We ran HSE06 ΔSCF on r²SCAN+rVV10 geometries on a C atom (in C5MoO5; bonded to O and Mo; C-O 1.15 Å, C-Mo 2.04 Å; one of 4 alike) of the adsorbed product of the step Mo(CO)6 → Mo(CO)5* + CO on α-cristobalite SiO2(101) with 4.9 single silanols per nm² (coverage 0.61 per nm²) (remark: its lab check passed, but had no case like this; the product may have lower forms) and found that its C 1s binding energy (referenced to the vacuum level of the adsorbate-free surface, calibrated to one measured line) is 292.66 eV.